Calculated properties

Crystal  Symmetry  Case  Theory  Remark  Result
θ-Al₂Cu  -  (100) in-plane biaxial strain of +2.4%  EAM (force field)  -  energy difference ΔE with respect to the unstrained lattice 11.13 meV/atom; mean in-plane stress σ_∥ (positive = tensile) 4.783 GPa
Ba₃Cu₆SiGe₂  C2/m, #12  (001) in-plane biaxial strain of +2.25%  HSE06  doubtful  energy difference ΔE with respect to the unstrained lattice 10.59 meV/atom
Ru-Co-Au compound Ru₄CoAu₄  I4/mmm, #139  (100) in-plane biaxial strain of -3.6%  PET-OMat-S (machine-learned potential)  -  energy difference ΔE with respect to the unstrained lattice 29.30 meV/atom; mean in-plane stress σ_∥ (positive = tensile) -7.697 GPa
Ag-Ru compound Ag₃Ru₄  R3̄m, #166  (0001) in-plane biaxial strain of -2%  PET-MAD-S 1.6 (machine-learned potential)  -  energy difference ΔE with respect to the unstrained lattice 19.68 meV/atom; mean in-plane stress σ_∥ (positive = tensile) -11.05 GPa
Mo-Cr-Al-Ga compound MoCr₅AlGa  Pmm2, #25  (001) in-plane biaxial strain of +2.4%  PET-MAD-S 1.6 (machine-learned potential)  -  energy difference ΔE with respect to the unstrained lattice 17.56 meV/atom; mean in-plane stress σ_∥ (positive = tensile) 9.120 GPa
high-pressure clinoenstatite (MgSiO3)  C2/c  +5.4% shear strain between [001] and [010]  r2SCAN  -  energy difference ΔE with respect to the unstrained lattice 9.301 meV/atom; shearing stress 5.484 GPa
NiAu8  I4/mmm  -1% uniaxial strain along [100]  PET-OMat-S (machine-learned potential)  -  energy difference ΔE with respect to the unstrained lattice 0.143 meV/atom; stress along the uniaxial loading direction (positive for tension) -0.278 GPa
Ba-Zn-Bi compound Ba₂ZnBi₂  Ibam, #72  uniaxial strain ε = +1.2% along [010]  PBEsol  -  energy difference ΔE with respect to the unstrained lattice 0.885 meV/atom; stress along the uniaxial loading direction (positive for tension) 0.706 GPa
NiO  Fm-3m  +1.6% biaxial strain in the (001) plane  rigid-ion Morse (force field)  not the ground state  energy difference ΔE with respect to the unstrained lattice 5.210 meV/atom; mean in-plane stress σ_∥ (positive = tensile) 5.424 GPa
gray As  -  (0001) in-plane biaxial strain of +2.4%  rev-vdW-DF2  -  energy difference ΔE with respect to the unstrained lattice 9.676 meV/atom; mean in-plane stress σ_∥ (positive = tensile) 3.166 GPa
Ta-Ru-Co compound TaRuCo₂  P4/mmm, #123  [100] axis strained by +2.4%, remaining dimensions unchanged  PET-OMAD-S (machine-learned potential)  -  energy difference ΔE with respect to the unstrained lattice 8.607 meV/atom; stress along the uniaxial loading direction (positive for tension) 8.971 GPa
Pt-Pd-Cu compound PtPd₂Cu₉  P4/mmm, #123  uniaxial strain ε = -1% along [100]  EAM (force field)  -  energy difference ΔE with respect to the unstrained lattice 0.171 meV/atom; stress along the uniaxial loading direction (positive for tension) -0.453 GPa
In3GaTe2Se2  R3m  +1.2% biaxial strain in the (0001) plane  rev-vdW-DF2  -  energy difference ΔE with respect to the unstrained lattice 1.758 meV/atom; mean in-plane stress σ_∥ (positive = tensile) 0.756 GPa
zinc-blende HgSe  F-43m  +4.5% shear strain between [001] and [110]  WC  -  energy difference ΔE with respect to the unstrained lattice 3.724 meV/atom; shearing stress 0.912 GPa
Cd-In compound Cd₃In  Pm3̄m, #221  (001) in-plane biaxial strain of +1.6%  WC  doubtful  energy difference ΔE with respect to the unstrained lattice 3.345 meV/atom
BN  P-6m2  +2% uniaxial strain along [1-100]  rev-vdW-DF2  -  energy difference ΔE with respect to the unstrained lattice 8.927 meV/atom; stress along the uniaxial loading direction (positive for tension) 16.31 GPa
Ru-Pt compound RuPt  P4/mmm, #123  under +3.38% shear between [001] and [100]  PET-OMAD-S (machine-learned potential)  -  energy difference ΔE with respect to the unstrained lattice 9.983 meV/atom; shearing stress 6.690 GPa
yttrium titanium nitride YTi₂N₃  I4/mmm, #139  biaxially strained by +2% in the (001) plane, cell otherwise fixed  TM  -  energy difference ΔE with respect to the unstrained lattice 13.97 meV/atom; mean in-plane stress σ_∥ (positive = tensile) 9.879 GPa
Ta-Pt-Pd compound Ta₄Pt₅Pd  P4/mmm, #123  uniaxial strain ε = +1.5% along [100]  EAM (force field)  -  energy difference ΔE with respect to the unstrained lattice 2.264 meV/atom; stress along the uniaxial loading direction (positive for tension) 2.849 GPa
InSH  Pm, #6  uniaxial strain ε = +2% along [001]  r2SCAN+D3(BJ)  -  energy difference ΔE with respect to the unstrained lattice 1.413 meV/atom; stress along the uniaxial loading direction (positive for tension) 1.082 GPa
scandium germanide Sc₅Ge₃  P6₃/mcm, #193  uniaxial strain ε = +1.6% along [11̄00]  PET-OMAD-S (machine-learned potential)  -  energy difference ΔE with respect to the unstrained lattice 2.591 meV/atom; stress along the uniaxial loading direction (positive for tension) 2.641 GPa
Al₃BNP₃  Cm, #8  (010) in-plane biaxial strain of -1%  PET-MAD-S 1.6 (machine-learned potential)  -  energy difference ΔE with respect to the unstrained lattice 2.339 meV/atom; mean in-plane stress σ_∥ (positive = tensile) -2.450 GPa
hexagonal close-packed Al  -  uniaxial strain ε = +1.6% along [0001]  LDA  doubtful: the k-mesh, or the interpolation on it, may be too coarse  energy difference ΔE with respect to the unstrained lattice 2.475 meV/atom; stress along the uniaxial loading direction (positive for tension) 2.469 GPa
α-cristobalite GeO₂  -  [110] axis strained by -2.4%, remaining dimensions unchanged  MACE-MPA-0 (machine-learned potential)  -  energy difference ΔE with respect to the unstrained lattice 1.184 meV/atom; stress along the uniaxial loading direction (positive for tension) -1.009 GPa
33R-SiC  -  biaxially strained by +2.4% in the (101̄0) plane, cell otherwise fixed  Vashishta (force field)  -  energy difference ΔE with respect to the unstrained lattice 18.47 meV/atom; mean in-plane stress σ_∥ (positive = tensile) 11.03 GPa
scandium aluminum oxide Sc₃AlO  Pm3̄m, #221  (111) in-plane biaxial strain of +1.5%  MACE-MPA-0 (machine-learned potential)  -  energy difference ΔE with respect to the unstrained lattice 4.875 meV/atom; mean in-plane stress σ_∥ (positive = tensile) 2.989 GPa
Sn₃Zr₂SSe₉  P3m1, #156  uniaxial strain ε = +1.5% along [112̄0]  PET-MAD-S 1.6+D3(BJ) (machine-learned potential)  -  energy difference ΔE with respect to the unstrained lattice 1.749 meV/atom; stress along the uniaxial loading direction (positive for tension) 1.437 GPa
Pb₆S₂SeTe₃  C2/m, #12  biaxially strained by +1.5% in the (001) plane, cell otherwise fixed  WC  -  energy difference ΔE with respect to the unstrained lattice 4.557 meV/atom; mean in-plane stress σ_∥ (positive = tensile) 1.620 GPa
β-cristobalite SiO₂  I4̄2d, #122  under +2.25% shear between [100] and [001]  SG4  -  energy difference ΔE with respect to the unstrained lattice 0.464 meV/atom; shearing stress 0.560 GPa
titanium tungsten aluminum carbide TiW₂AlC₂  P6₃/mmc, #194  (0001) in-plane biaxial strain of -1.5%  SevenNet-l3i5 (machine-learned potential)  -  energy difference ΔE with respect to the unstrained lattice 5.336 meV/atom; mean in-plane stress σ_∥ (positive = tensile) -4.590 GPa
Mn2FeAl3  P4/mmm  -1% biaxial strain in the (001) plane  PET-OMat-S (machine-learned potential)  -  energy difference ΔE with respect to the unstrained lattice 0.388 meV/atom; mean in-plane stress σ_∥ (positive = tensile) -0.478 GPa
HfZrV6Ge4  Amm2  +1.2% biaxial strain in the (001) plane  PBEsol  -  energy difference ΔE with respect to the unstrained lattice 3.949 meV/atom; mean in-plane stress σ_∥ (positive = tensile) 3.483 GPa